At the r²SCAN+rVV10 level, Cd4Te3Se in P-43m shows a mean electron mass of 0.10 m_e.
According to DFT-r2SCAN, ScRhZn4 in F-43m has a mean electron mass of 1.50 m_e.
According to r²SCAN+U, TiGa2CoO6 in R3 has a mean electron mass of 4.60 m_e.
According to DFT-r2SCAN, RbSO3F in Pnma has a mean electron mass of 0.57 m_e.
At the DFT-r2SCAN level, PuCaSr2O6 in P21/c shows a mean electron mass of 18.00 m_e.
According to DFT-r2SCAN, YHTe in P-6m2 has a mean electron mass of 0.59 m_e.
At the DFT-r2SCAN level, Ag8BaS5 in P21/m shows a mean electron mass of 0.35 m_e.
At the DFT-r2SCAN level, Rb3LuAs2O8 in P-3m1 shows a mean electron mass of 0.44 m_e.